First-principles data

## 2H-SiC (P63mc)
optB88-vdW results
median optical transition energy E_med: 7.395 eV

## YGe2TaO8 (I-4m2), S substituting for O (site 1 of 2), 12.5% S
GGA-PBEsol results
median optical transition energy E_med: 7.024 eV